DFT results

| Formula | Case | Theory | Remark | O–P bond length [angstrom] | O–Hf(surf) bond length [angstrom] | z coordinate relative to the highest non-hydrogen atom of the slab without adsorbate [angstrom] |
|---|---|---|---|---|---|---|
| (-111)-oriented monoclinic HfO2 after surface hydroxylation (2.3 × 10¹⁴ terminal and 2.3 × 10¹⁴ bridging OH groups/cm²) | O atom (in C4H10O3P; bonded to P, and to Hf of the surface; one of 2 alike) of reacted BuPO3H2 (split into C4H10O3P (on Hf) and H (on O)), θ = 0.76 nm⁻² | r²SCAN+rVV10 | other products may be lower | 1.52 | 2.14 | 0.3 |